Formula & Symmetry & Case & Theory & Work function Φ [eV] \\
\hline
(001)-oriented orthorhombic ZrNiGe surface & Pnma & 14.6 Å film & MS-PBEl & 3.29 \\
CaRhSn₂ & - & (001) surface slab, about 15 Å thick, with In for the outermost Sn & SCAN+rVV10 & 4.12 \\
(10-10)-oriented hexagonal Sc₂PdGa₃ surface & P6₃/mmc & 13.7 Å film & SOGGA & 3.49 \\
(110)-oriented tetragonal Sc₅GeS₄ surface & I4/m & 11.7 Å film & r2SCAN-L & 2.58 \\
(101)-oriented tetragonal CuSn₄ surface & P4/nbm & 4.3 Å film & DFT-r2SCAN & 4.43 \\
(001)-oriented orthorhombic ScAg₂Zn surface & Cmcm & 9.2 Å film & SG4 & 4.08 \\
VMo₄Si₃ & - & (101) surface slab, about 11 Å thick (on the ordered crystal's own axes) & DFT-PBEsol & 4.44 \\
(100)-oriented tetragonal CaGa₄ surface & I4/mmm & 10.8 Å film & DFT-HSE06 & 3.93 \\